LAK on r²SCAN geometries gives an O atom (bonded to 1 In and 4 Zn at 1.96 to 2.31 Å) in amorphous indium gallium zinc oxide with an atomic ratio of In:Ga:Zn = 2:1:3 (defect-free, quenched sample 6) (remark: such values missed their lab check; a learned potential made the glass; the sign means little, as η is near 1) a ¹⁷O quadrupole coupling C_Q (eQV_zz/h) of -1.39 MHz.
harmonic transition-state theory on RPBE//rev-vdW-DF2 predicts that HCHO* → CH2* + O* on Ru(0001) precovered with 11.8 O/nm² (1.02 nm² cell) (remark: the barrier may be too high, as the path starts above the reactants' lowest state; the layer rearranges into a higher form than its reference, and a lower one may exist) has a 300 °C reverse rate constant per site at unit coverages, log10(k/s⁻¹) of 0.6 and a common logarithm of the reaction probability per surface collision from the gas phase at 300 °C, layer blocking not included of -21.2.
binary-encounter-Bethe (BEB) theory on G0W0 levels//ωB97X-D3(BJ) predicts that gaseous Zr(OtBu)2 (name: bis(tert-butoxo)zirconium) (remark: not checked against measurements; spin-contaminated) has a total electron-impact ionization cross section at 50 eV of 31.6 Å², a total electron-impact ionization cross section at 70 eV of 33.1 Å², a total electron-impact ionization cross section at 100 eV of 32.0 Å², a total electron-impact ionization cross section at 200 eV of 25.3 Å², a total electron-impact ionization cross section at 500 eV of 14.8 Å² and a total electron-impact ionization cross section at 1000 eV of 8.97 Å².
LAK on r²SCAN geometries gives an O atom (bonded to 1 In, 1 Ga and 2 Zn; to 1 In, 1 Ga and 1 Zn without the defect; 3.41 Å from the defect) at an O vacancy (charge 0; the missing O was bonded to 1 In, 1 Ga and 2 Zn; nearest metals In at 1.6 Å, Ga at 1.9 Å, Zn at 2.1 Å, Zn at 2.1 Å and Zn at 3.5 Å) in amorphous indium gallium zinc oxide with an atomic ratio of In:Ga:Zn = 1:3:6 (remark: such values missed their lab check; a learned potential made the glass) a ¹⁷O quadrupole coupling C_Q (eQV_zz/h) of 3.35 MHz.
PBEsol on HSE06 geometries gives a vacancy–Be defect pair (Va(Al)–Be(Al)) in AlN (charge -1, spin 3/2, about Cs symmetry, nucleus: Al with 4 N at 1.87 to 1.91 Å, 1.87 Å from the atom with the most spin, mean of 2 alike) (remark: a state with opposed spins is lower; the ground state is unsure) a Voronoi spin population of the atom of 0.004 electrons.
r²SCAN ΔSCF on r²SCAN+rVV10 geometries predicts that an N atom (bonded to 2 C and Si, and to Zn of the surface) of intact adsorbed SiMe3(NMe2) on hydroxylated wurtzite ZnO(0001), with 5.6 bridging OH per nm² (coverage 0.92 per nm²) (remark: its lab check passed, but had no case like this; the slab has an unscreened polarization field; the slab's own field lowers the top's lines by roughly 0.2 eV against the substrate's; a bond of the surface opens) has an E_B(N 1s) (adsorbate-free surface E_vac = 0, calibrated to one experimental line) of 403.02 eV.
RPBE ΔSCF on r²SCAN+rVV10 geometries gives a C atom (bonded to 3 H and O; one of 3 alike) of intact adsorbed SiPh(OMe)3 on clean Mo(110) (coverage 0.65 per nm²) (remark: not checked against measurements) a core-level C 1s binding-energy shift (relative to C bonded to 3 H and O in gaseous SiPh(OMe)3, after adding the adsorbate-free surface's work function) of -0.95 eV.
PBEsol ΔSCF on r²SCAN+rVV10 geometries gives an N atom (bonded to 2 H and N, and to Si of the surface) of intact adsorbed N2H4 on F-covered α-cristobalite SiO2(101) (F coverage = 4.9 nm⁻²) (coverage 0.61 per nm²) (remark: not checked against measurements) a BE(N 1s) − BE(N 1s, N bonded to 2 H and N in N2H4 gas) of 1.98 eV.
r²SCAN predicts that Pb at the coincidence interface of Cu(111) with N-terminated TiN(111) (most stable site, one solute atom per 0.66 nm², matched at 4:3 surface cells, rotated by 30°, TiN strained by -2.4% and -2.4%) (remark: an idealized interface, with no sites tried inside the TiN) has a d_min(Pb-Cu) at the Pb solute of 2.63 Å, a q_Bader of the Pb solute of 0.13 e and an atomic volume of the Pb solute (Voronoi) of 13.2 Å^3.
GGA-PBEsol predicts that randomly distributed substitutional Mn on Cu sites in Cu (space group Fm-3m) (2.9 per 100 lattice sites, begun with parallel moments) (remark: from only two cells) has a root mean square deviation (RMSD) of atomic positions from the lattice sites of 0.02 Å and a greatest principal strain in any simulation cell with respect to the perfect crystal of equal volume, uncertain by ≤2 points of 1.5 %.
PBEsol ΔSCF on r²SCAN+rVV10 geometries gives a surface C atom (bonded to 3 Si, and to C of the adsorbate; level with the adsorbate-free surface's top heavy atom) beside reacted acetylacetone (enol) (split into C5H7O2 (on C and Si) and H (on C)) on clean hexagonal 4H-SiC(11-20) (coverage 0.93 per nm²) (remark: other products may be lower) an E_B(C 1s) (adsorbate-free surface E_vac = 0, calibrated to one experimental line) of 288.70 eV and an E_B(C 1s) − E_B(substrate C 1s) of 0.60 eV.
r²SCAN gives an O atom (bonded to 2 In and 2 Ga; to 2 In and 1 Ga without the defect; 3.16 Å from the defect) at interstitial H (charge +1; as a hydroxyl; nearest metals Zn at 2.3 Å, In at 2.6 Å, In at 2.6 Å, In at 2.6 Å and In at 3.0 Å) in amorphous indium gallium zinc oxide with an atomic ratio of In:Ga:Zn = 3:1:1 (remark: not checked against measurements; a learned potential made the glass; the structure isn't a minimum in HSE06; includes a lasting rearrangement of the glass; without the cell's charged background, about 0.2 eV higher per unit of positive charge; with the core hole its sign may differ) an initial-state O 1s core-level binding energy shift relative to the O average in the defect-free film of 0.31 eV and a ΔE_B(O 1s, initial state) with respect to the same site in the defect-free cell of 0.65 eV.
HSE06 gives H interstitial near the Ge(001) interface with SiO2 (4.2 Å into the Ge from interface 2, bonded to 2 Ge at charge +1, bonded to 1 Ge at charge -1) (remark: one site in one model; its depth differs with its charge; this method missed its lab check) a trap energy E_T − E_V for the 0/-1 transition, with respect to the a-SiO2 valence band of 4.16 eV and an E_CBM(a-SiO2) − ε(0/-1) of 3.31 eV.
HSE06 predicts that a Cl–Bi defect pair (Cl(i)–Bi(Si)) in Si (net spin 1 μB at charge +1 and 0 μB at charge 0) (remark: it has rearranged away from the named sites; one charge is never the lowest (negative U); the pair isn't bound at some charges; such energies were too low in their lab check) has a vertical emission energy for radiative electron capture at charge state +1 of 0.56 eV, an E_opt (vertical), electron photoionization to the conduction band from charge 0 of 0.82 eV, a vertical emission energy for radiative hole capture at charge state 0 of 0.32 eV and a vertical absorption energy for exciting a valence band electron to the defect at charge +1 of 0.59 eV.
DD-PBE0 on HSE06 geometries predicts that a Mg–C defect pair (Mg(Ga)–C(O)) in monoclinic Ga2O3 (charge 0, spin 1/2, on the O site with 3 Ga at a mean 1.91 Å and the Ga site with 6 O at a mean 2.00 Å, about C1 symmetry, nucleus: Ga with 5 O at 1.97 to 2.08 Å and 1 C at 2.02 Å, 2.02 Å from the atom with the most spin) (remark: the isotropic part lacks core polarization) has an A_iso(⁶⁹Ga) of -44.7 MHz and a dipolar hyperfine coupling T(⁶⁹Ga) (A∥ = A_iso + 2T) of 7.02 MHz.
RPBE predicts that CoSi2 (space group Fm-3m) (fluorite-type structure, in tension along [211], other stresses relaxed) has a true stress in tension at 1% strain of 1.77 GPa, a true stress in tension at 2.5% strain of 4.30 GPa, a true stress in tension at 5% strain of 7.96 GPa and a true stress in tension at 7.5% strain of 10.8 GPa.
PBEsol ΔSCF on r²SCAN+rVV10 geometries predicts that an N atom (in C8H25HfN4; bonded to 2 C and Hf; one of 3 alike) of reacted Hf(NMe2)4 (turned into C8H25HfN4 (with H from the slab, on O)) on Si0.5Ge0.5(100) with Si–OH and Ge–H on every dimer, alternating sides along the dimer row (coverage 0.82 per nm²) (remark: not checked against measurements; one random arrangement of the alloy; other products may be lower) has a N 1s XPS chemical shift vs. N bonded to 2 C and one Hf in gaseous tetrakis(dimethylamido)hafnium of -0.87 eV.
DD-r²SCAN gives Cu on Ga's site in zinc-blende GaSb (space group F-43m) (net spin 1 μB at charge -1 and 0 μB at charge -2) (remark: depends on the cell's size) a ΔQ (-1/-2) of 1.31 amu^½ Å and a max. atomic displacement, -1/-2 of 0.04 Å.
r²SCAN on HSE06 geometries gives Ru on Ti's site in tetragonal SrTiO3 (space group I4/mcm) (charge +2, spin 1, about C1 symmetry, nucleus: O with 1 Ru at 1.86 Å, 1 Ti at 2.16 Å and 2 Sr at 2.70 to 2.74 Å, 1.86 Å from the atom with the most spin, mean of 2 alike) (remark: some of the distortion may be the host's own; in a test radical the isotropic part was over 25% off the all-electron value) a Fermi contact hyperfine coupling a_iso of ¹⁷O of -6.01 MHz and a ¹⁷O dipolar hyperfine coupling T (A∥ = a_iso + 2T) of -10.1 MHz.
HSEsol gives a Li–In defect pair (Li(i)–In(Hf)) in monoclinic HfO2 (space group P21/c) (in its lowest form at each charge) (remark: not checked against measurements) an algebraically smallest eigenvalue of P_ij, the elastic dipole tensor, in the 0 charge state (positive if the crystal expands) of 2.1 eV, an intermediate principal elastic dipole component, charge 0 (sign convention: positive = expansive) of 4.7 eV and a largest principal value of the elastic dipole tensor in charge state 0 (positive for lattice expansion) of 10.9 eV.
r²SCAN molecular dynamics predicts that the recoil ejection of ZnCl from the surface of initially bare amorphous InGaZnO4, with O replaced by 2 Cl at 0.9 per nm² (kick along the outward normal to the group ZnCl as a whole with ligands that it shared with its neighbours, which has 2 Zn-O, 1 Zn-Cl and 1 Cl-Zn bonds to the surface and whose Zn lies 1.37 Å below the highest atom, 1.16 nm² cell at 0 K, one trajectory after a recoil of 12.04 eV) (remark: a learned potential made the glass) has a peak restoring force F_max on ZnCl of 2.89 eV/Å, a distance risen by the ZnCl when the restoring force peaks of 2.64 Å, an outgoing polar angle θ_out of ZnCl at the point of escape of 44 degrees, an in-plane centre-of-mass kinetic energy of the ZnCl group as it comes free of 1.38 eV, a kinetic energy of the ZnCl group about its centre of mass as it comes free of 0.62 eV and a kinetic energy of the substrate when the ZnCl group clears the surface of 1.08 eV.
transition-state theory with Eckart tunneling on CCSD(T)//ωB97X-D3(BJ) gives the vapor-phase oxidative addition (OA) step RhCl(CO)2 + GeH4 → RhH(GeH3)Cl(CO)2 (remark: the same calculation in ωB97M-V missed its lab check on rates; in ωB97M-V at 300 °C it's limited by collisions, so only an upper bound; overstated, as the saddle lies below the reactants; may be far slower at low pressure; its basis overbinds saddles with such heavy atoms, so the barrier is probably too low) a log10 rate constant (cm3 molecule-1 s-1, 100 °C, high-P limit) of -9.5, a log10 rate constant (cm3 molecule-1 s-1, 200 °C, high-P limit) of -9.5, a log10 rate constant (cm3 molecule-1 s-1, 300 °C, high-P limit) of -9.4 and a log10 rate constant (cm3 molecule-1 s-1, 400 °C, high-P limit) of -9.4.
GGA-PBEsol predicts that wurtzite Zn0.67Mg0.33O doped with In (4.17% of cation sites), charge-compensated by cation vacancies (2.08% of cation sites) (stress-free, one quasi-random Zn29Mg16In2O48 cell, single domain) (remark: not checked against measurements) has a piezoelectric constant e31 of -0.54 C/m2, a piezoelectric constant e15 of -0.43 C/m2 and an effective piezoelectric stress coefficient e31,f of a clamped film of -1.67 C/m2.
rev-vdW-DF2 gives the reaction SiH3N(CH3)2* → N(CH3)2* + SiH3* on Si-terminated MnP-type RhSi(011) (b < a < c) with 12.6 Si per nm² preadsorbed (1.58 nm² cell) (remark: the surface itself rearranges; the search may have missed a lower arrangement of the layer; DFT didn't follow the whole path) a N–Si distance in the transition state, breaking bond of 2.55 Å, a ν‡ (magnitude of the imaginary frequency, fixed slab) of 91 1/cm, a net Bader charge of the adsorbate at the transition state of -0.52 e and a change in forward activation energy on including zero-point energy of -0.05 eV.
r²SCAN predicts that Al interstitial in a-ZrSiO4 (charge +1, mean over cells) (remark: a learned potential made the glass; an electronic state is unsure; charge or spin leaves the guest in some cells) has an Al Bader charge, transition-state configuration of migration of 2.16 e, a shortest interatomic distance to Al at the migration transition state of 1.73 Å and a deformation energy of the glass at the diffusion transition state of 6.76 eV.
r²SCAN gives F trapped at a vacancy of V in VC (space group Fm-3m) (F next to 5 V and 10 C, host C displaced off the lattice sites) (remark: run without spin, though r2SCAN would give the crystal moments) a minimum F-V distance of 2.21 Å, a minimum F-C distance of 2.65 Å, a d(F–V_C) with the vacancy at the nearest ideal C site of 0.08 Å and a F displacement from the center of the nearest V vacancy of 2.2 Å.
r²SCAN gives cleavage fracture on a (10-10) plane decorated with Re_Ta substitutional defects in NTa (space group P-6m2) (WC-type structure, 2.95 Re per nm² or 1 per 4 primitive cells of the plane, neutral cell, cut between atomic planes 1.70 Å apart, with N outermost on one side and Ta on the other) (remark: r2SCAN probably overstates the clean faces' magnetism) a rigid decohesion energy at an opening of 0.25 Å of 0.652 J/m², a rigid decohesion energy at an opening of 0.45 Å of 1.578 J/m², a rigid decohesion energy at an opening of 0.56 Å of 2.150 J/m², a rigid decohesion energy at an opening of 0.65 Å of 2.618 J/m², a rigid decohesion energy at an opening of 0.9 Å of 3.763 J/m² and a rigid decohesion energy at an opening of 1.4 Å of 5.038 J/m².
r²SCAN+rVV10//rev-vdW-DF2 gives the reaction AlI3* → AlI2* + I* on Al-terminated θ-CuAl2(001) precovered with 2.2 dmap per nm² (1.83 nm² cell, dmap: 1-dimethylamino-2-propoxide) (remark: the same calculation in rev-vdW-DF2 missed its lab check on clean surfaces' barriers; the surface itself rearranges; any barrier to entering the layer is left out) a TS energy vs. gas-phase reactant of -2.04 eV.
DD-PBE0 predicts that oxygen vacancy in amorphous tin–zinc oxide (Sn:Zn atomic ratio 1:2) (mean over sites) (remark: a learned potential made the glass; not checked against measurements) has a minimum single-hop barrier for vacancy migration, q = +2 of 0.52 eV.
HSE06 gives V_O close to an interface of Si(001)/SiO2/Al-doped HfO2 (0.8 Å into the amorphous SiO2 from interface 2, the first interface of SiO2 with HfO2, total charge 0, reaction: Si-Si + HF → Si-F + H-Si) (remark: one path at one site in one model; may include a change elsewhere in the stack; not checked against measurements) an IS energy referenced to the separated reactants, neutral site and gas-phase HF of 0.02 eV, a TS energy referenced to the separated reactants, neutral site and gas-phase HF of 0.85 eV and a final-state energy, E_FS, with the bare neutral site and HF in the gas phase as the energy zero of -1.40 eV.
HSE06 predicts that a Ta–Sc defect pair (Ta(Hf)–Sc(Hf)) in ordered Hf0.5Zr0.5O2 (space group Pc) (polar orthorhombic phase, Hf and Zr in alternate (001) planes, charge +1, spin 1/2, about C1 symmetry, nucleus: O with 1 Hf at 2.02 Å, 1 Zr at 2.13 Å and 1 Sc at 2.15 Å, 2.68 Å from the atom with the most spin) has a smallest-magnitude principal value of the ¹⁷O hyperfine tensor of 0.84 MHz, a ¹⁷O HFC principal value A_ii (second largest in magnitude) of 1.12 MHz, a principal component of A(¹⁷O) with the largest absolute value of -24.7 MHz and an A_iso^core(¹⁷O) of 7.11 MHz.
one-shot HSE06 on r²SCAN+rVV10 orbitals and geometries gives a free-standing (110) film of 6 cation layers cut from rutile (P42/mnm) TiO2 (2×1 cell, bare, doped with 2 La for Ti and 1 O vacancy per 38 Å² cell, dopants in the second cation layer) (remark: not checked against measurements; the k-mesh can miss a band edge) a dopant-side surface ionization potential of 8.42 eV and an ionization energy (IE) on the side opposite the dopants of 8.39 eV.